DFT results

Compound	Symmetry	System	Method	Remark	Result
Ni₆SnSb	#166	2 + 2 superlattice	r2SCAN meta-GGA	-	density 9.789 g/cm³; mean distance to the nearest neighbour 2.595 Å; lattice constant a 5.221 Å; lattice constant c 25.55 Å; mean distance from Sn to its 12 nearest neighbours 2.613 Å; mean distance from Sb to its 12 nearest neighbours 2.606 Å
U₂SbAsSe₂	#115	1 + 1 superlattice	BEEF-vdW	doubtful: it includes the strain energy of another functional's geometry	energy of formation -0.93 eV/atom
ZnCdAs₄	#22	1 + 1 superlattice	CAM-B3LYP	-	volume 23.8 Å³/atom
RhBiS	#198	-	r2SCAN meta-GGA	-	energy of formation -0.49 eV/atom